Computed values

formula, space group, functional, E_ads(OH) from MLIP relaxation [eV]
zinc oxide(101̄0), P6₃mc, "learned potential, on a structure that it relaxed and DFT didn't", 1.61